hexafluoroacetylacetone (enol) adsorbed on TiN(111), with a full layer of O in the places of the next N, and H on one O in three (coverage 1.08 per nm², intact) was studied in r2SCAN+rVV10 (remark: an idealized termination; a bond of the surface opens), where its length of the shortest adsorbate-to-surface C-Ti bond equals 2.07 angstrom, its length of the shortest adsorbate-to-surface O-Ti bond equals 1.90 angstrom, its closest H···O hydrogen-bonding contact, surface O-H as donor equals 1.94 angstrom, its largest change in carbon-oxygen bond length on adsorption equals 0.156 angstrom, its maximum change in C–C bond length upon adsorption equals -0.040 angstrom and its largest change in carbon-fluorine bond length on adsorption equals 0.034 angstrom.
cyclo[CH2CH2CHCHCH] adsorbed on Si/Ti-terminated C54-TiSi2(131) (axes a < b < c) was studied in rev-vdW-DF2, where its d(C_ads–Ti_surf), shortest equals 2.38 angstrom, its d(C_ads–Si_surf), shortest equals 1.98 angstrom, its d(H_ads–Ti_surf), shortest equals 2.11 angstrom, its length of the longest C-C bond within the adsorbed species equals 1.55 angstrom and its internal C-H bond length of the adsorbate equals 1.15 angstrom.